Simulation summary

We ran r2SCAN on Ta$_{3}$Nb$_{2}$W in Imma, No. 74 and found that its DOS(E$_{F}$) is 1.10 per eV per atom.
When Na$_{2}$NbReO$_{6}$ in P2$_{1}$/c, No. 14 is calculated with r2SCAN, the DOS(E$_{F}$) is 0.20 per eV per atom.
When AuGe$_{4}$Te$_{5}$ in I4/mmm, No. 139 is calculated with r2SCAN+rVV10, the DOS(E$_{F}$) is 0.23 per eV per atom.
We ran r2SCAN on L10 TiGa and found that its DOS(E$_{F}$) is 0.61 per eV per atom.
We ran r2SCAN on Mg4AuSn in Pnma and found that its DOS(E$_{F}$) is 0.34 per eV per atom.
When YbPtGa in Pnma, No. 62 is calculated with r2SCAN, the DOS(E$_{F}$) is 0.95 per eV per atom.
When La2Pt2In in Cmmm is calculated with r2SCAN, the DOS(E$_{F}$) is 0.60 per eV per atom.
We ran r2SCAN on Ti$_{2}$VGa in Ama2, No. 40 and found that its DOS(E$_{F}$) is 0.82 per eV per atom.
When V$_{3}$Pd$_{13}$ in Amm2, No. 38 is calculated with r2SCAN, the DOS(E$_{F}$) is 0.73 per eV per atom.
When Ba$_{2}$Ag$_{12}$Al$_{5}$ in R$\bar{3}$m, No. 166 is calculated with r2SCAN, the DOS(E$_{F}$) is 0.36 per eV per atom.
When TiTa$_{3}$Ga$_{2}$C$_{2}$ in P3m1, No. 156 is calculated with r2SCAN, the DOS(E$_{F}$) is 0.36 per eV per atom.
We ran r2SCAN on Y$_{3}$Ni$_{2}$ in R$\bar{3}$, No. 148 and found that its DOS(E$_{F}$) is 1.07 per eV per atom.
We ran r2SCAN on La$_{2}$PtAu in Amm2, No. 38 and found that its DOS(E$_{F}$) is 0.82 per eV per atom.
We ran r2SCAN on CaLaInSn in Pmmm, No. 47 and found that its DOS(E$_{F}$) is 0.42 per eV per atom.
We ran r2SCAN on BaPt4Si12 in Im-3 and found that its DOS(E$_{F}$) is 0.55 per eV per atom.
When BaIrIn5 in P4/mmm is calculated with r2SCAN, the DOS(E$_{F}$) is 0.32 per eV per atom.